Simulation summary

crystal; system; functional; remark; result
HfO2(-111) (monoclinic, hydroxylated, terminal OH 2.3/nm², bridging OH 2.3/nm²); "reaction O-H* + Ru(EtCp)2 → O-Ru(EtCp)* + EtCpH (Ru(EtCp)2 = bis(ethylcyclopentadienyl)ruthenium) at a full inhibitor layer of (dimethylamino)trimethylsilane (bound by SiMe3(NMe2) + H* → SiC3H9* + C2H7N; 3.1 per nm²), 1.31 nm² cell"; optB88-vdW//r²SCAN+rVV10; "not checked against measurements; crowded by its periodic images; from a constrained structure, not a true saddle"; activation barrier (from the adsorbed state) 6.26 eV
α-cristobalite SiO2(101) with 4.9 OCH3 per nm²; reaction OMe* + HfCl4 → Cl* + HfCl3(OMe), 1.63 nm² cell; r²SCAN+rVV10; not checked against measurements; "reaction energy (from the separated reactants to the adsorbed products) 0.08 eV; reaction energy (from the separated reactants to the separated products) 0.38 eV; desorption energy of the gaseous product 0.30 eV"
clean (100)-oriented TiN surface; "reaction Ru(cymene)(chd) → Ru(chd)* + cymene* (Ru(cymene)(chd) = (1,3-cyclohexadiene)(p-cymene)ruthenium) at a full inhibitor layer of butanethiol (bound by BuSH → C4H9S* + ½ H2; 5.6 per nm²), 1.78 nm² cell, gas at 10 Pa"; transition-state theory on rev-vdW-DF2//r²SCAN+rVV10; "not checked against measurements; a structure isn't fully relaxed; a surface atom is drawn up, over an unknown barrier; from a constrained structure, not a true saddle; its electronic state is in doubt; the reference layer relaxed to a lower form; the top may be a constrained point on the way into the layer; with estimated vibrations"; log10 of the rate constant of the reaction from the adsorbed state in s⁻¹ (250 °C) -72.2